Formula, Symmetry, Case, Method, Remark, Result
the aqueous reaction H2O + Si(OH)3(OBF2) → BF2(OH) + Si(OH)4, -, "undissociated molecules at 1 mol/L in pure water, no explicit solvent", ωB97M-V/C-PCM//B3LYP-D4, checked against only a few measurements, free energy of reaction ΔGr (T = 25 °C) -13.6 kJ/mol
lanthanum- and germanium-doped Pca2_1 Hf0.5Zr0.5O2 with the two dopants on 12.5% and 6.25% of the cation sites respectively and 3.12% of the O sites vacant for charge compensation, -, "stress-free, one quasi-random Hf13Zr13La4Ge2O62 cell", HSE06 on r²SCAN+rVV10 geometries, not checked against measurements, calculated band gap (counting any defect levels) 5.33 eV
Cl_O defect in a-Ga-Zn-O (Ga/Zn = 1/1), -, "at an O site originally bonded to Ga at 1.83 Å, Ga at 1.84 Å, Zn at 1.98 Å", HSE06, a learned potential made the glass; not checked against measurements; one site in one model, reaction energy ΔE for V_O (charge 0) + ½Cl2 → filled site (charge +1) with EF at the conduction band minimum (negative if favourable) -1.17 eV; reaction energy ΔE for V_O (charge +2) + ½Cl2 → filled site (charge +1) with EF at the conduction band minimum (negative if favourable) -3.15 eV
bare Cu(111), -, "ordered monolayer of the phosphonic acid C12H24F3O3P (R-PO(OH)2 → RPO3H* + ½ H2, R = 12,12,12-trifluorododecyl), 3.04 molecules per nm², 1 per cell", BEEF-vdW on rev-vdW-DF2 geometries, not checked against measurements, reaction energy per molecule relative to the uncoated surface and gas-phase molecules (negative = favorable) -1.63 eV; bare-surface work function Φ0 5.00 eV
Pd3Bi2S2, "C2/m, No. 12", "r2SCAN structure, axes c < b < a", PBEsol, -, ⟨vF⟩ 6.02 ×10⁵ m/s
"Ru(0001), with a quarter layer of O in hcp hollows (2×2)", -, "C atom (in C5O5W; bonded to O and W; one of 3 alike) of reacted W(CO)6 (split into C5O5W (on Ru) and CO (on Ru)), coverage 0.99 per nm²", RPBE ΔSCF on r²SCAN+rVV10 geometries, "its lab check passed, but had no case like this; other products may be lower", "binding energy of the C 1s photoemission line (zero at the Fermi level, calibrated using one measured line) 285.56 eV"
amorphous Si4O5N2 network, -, "one N2 molecule, at one cell's bottleneck, in a ring of 6 Si, 1 N and 5 O atoms, centred 1.98 Å from the nearest atom of the undisturbed glass, closest contact N to O 2.49 Å", transition-state theory on r²SCAN+rVV10, not checked against measurements; a learned potential made the glass; uncertain by an order of magnitude or more; a real film may be far more permeable, log10 of that cell's dilute-gas permeability in mol/(m s Pa) at 25 °C -45.1; log10 of that cell's dilute-gas permeability in mol/(m s Pa) at 200 °C -34.0; log10 of that cell's dilute-gas permeability in mol/(m s Pa) at 400 °C -28.4; log10 of that cell's dilute-gas permeability in mol/(m s Pa) at 900 °C -22.5
"AlN (wurtzite), In content 25% of all cation sites, adjacent basal planes filled in turn by In", -, "stress-free, Al36In12N48 cell", LDA, not checked against measurements, lattice parameter a 3.180 Å; lattice constant c 5.189 Å